Computed values

RbKCdO2 [I4mm], (110) surface, 11.3 Å film / HSE06 / γ_surf 0.1 J m-2
TaRh₂(001) slab [Cmcm], 5.8 Å thick film / LDA (remark: doubtful: it includes the strain energy of another functional's geometry) / γ_surf 3.2 J m-2